Simulation summary

[HSE06 ΔSCF on r2SCAN geometries] a-InGaZnO (In:Ga:Zn = 3:1:1), In atom (neighbours O at 2.11, 2.15, 2.29, 2.34 and 2.60 Å; H at 1.94 Å; nearest metal Ga at 3.38 Å; 1.94 Å from the defect) at an O vacancy holding two H (charge 0; as two H on metals; the missing O was bonded to 4 In; nearest metals In at 2.1 Å, In at 2.2 Å, In at 2.4 Å, In at 2.6 Å and In at 3.8 Å) (remark: not checked against measurements; a learned potential made the glass; the structure isn't a minimum in HSE06): E_B(In 3d) − ⟨E_B(In 3d, defect-free film)⟩ = 0.51 eV
[ωB97X-D3(BJ)] the gas-phase silylation RuF5 + Si2Cl6 → Ru(SiCl3)F4 + SiCl3F: r(Ru–F) of the reacting bond in the first reactant = 1.83 Å, Mayer bond index for the Ru-F bond that reacts in the first reactant = 0.89, Hirshfeld stockholder charge of the first reactant's ruthenium atom = 1.02 e, reacting Si–Si bond distance in reactant 2 = 2.31 Å, MBO(Si–Si) for the reacting bond in the second reactant = 0.90, Hirshfeld charge q(Si) at the reaction centre of the second reactant = 0.24 e
[HSE06 on r2SCAN geometries] a-InGaZnO (In:Ga:Zn = 1:1:4), Zn atom (bonded to 4 O; 2.86 Å from the defect) at an O vacancy with one H 4.2 Å away (charge -1; as H on metal; the missing O was bonded to 4 Zn; the metals nearest to the vacant site are Zn at 1.5 Å, Zn at 1.7 Å, In at 2.1 Å, Zn at 2.7 Å and Zn at 3.3 Å) (remark: such values missed their lab check; a learned potential made the glass; it may ionize in a larger cell; metals trap two of the electrons, and in HSE06 such forms are almost never as stable as charge +1; the sign means little, as η is near 1): ⁶⁷Zn quadrupolar coupling constant C_Q = 24.4 MHz
[PBEsol] (2×1)-reconstructed Si₀.₂₅Ge₀.₇₅(001) surface terminated with hydrogen except at the reaction site, band of the rock of BH2 bonded to two Si (mixed with the twist of BH2 bonded to two Si; one mode per cell) at the reacting site after the step B2H6(g) → BH3* + BH3(g) (at the two atoms of one dimer (bare Si and bare Si)), supercell cross-section 2.5 nm² (remark: not checked against measurements; the product may have lower forms): per-cell infrared absorption intensity for light polarized normal to the surface = 0.0 km/mol
[r²SCAN] HfZrO4 in Pc, C on O's site, on the O site with 2 Hf + 2 Zr neighbours at a mean 2.19 Å, net spin 1 μB at charge +3 and 0 μB at charge +2 (remark: it has rearranged away from the named sites; the host also self-traps holes; such energies were too low in their lab check): photon energy of vertical emission on hole capture at charge +2, if radiative = 1.06 eV, vertical valence-band-to-defect transition energy, initial charge +3 = 3.19 eV
[r²SCAN] amorphous indium-zinc oxide (1:3 In:Zn), Zn atom (bonded to 4 O and 1 H; to 5 O without the defect; 2.16 Å from the defect) at an O vacancy holding one H (charge +1; as H on metal; the missing O was bonded to 1 In and 3 Zn; nearest metals In at 1.8 Å, Zn at 2.1 Å, Zn at 2.2 Å, Zn at 2.2 Å and In at 3.3 Å) (remark: not checked against measurements; a learned potential made the glass; without the cell's charged background, about 0.2 eV higher per unit of positive charge; with the core hole its sign may differ): initial-state Zn 1s core-level shift (CLS) from the mean Zn binding energy in the defect-free film = 0.01 eV, ΔE_B(Zn 1s, initial state) with respect to the same site in the defect-free cell = 0.37 eV
[HSE06 at r2SCAN's lattice] zinc-blende CdTe in F-43m, Cl on Te's site next to Na on Cd's site, charge 0, C3v symmetry (remark: the cell may be too small): bond length r(Cl–Na) at the defect centre (64-site cell, one-point Brillouin-zone sampling) = 2.711 Å
[PBEsol] bare Rh(111), band of the symmetric Rh-C stretch of CH bonded to two C and Rh (mixed with the skeletal bend at CH bonded to two C and Rh; 2 modes per cell) at the reacting site after the step RuCp2 → Ru(C5H5)* + C5H5*, 1.0 nm² cell (remark: the product may have lower forms): avg. bond length (stretching bonds) = 2.157 Å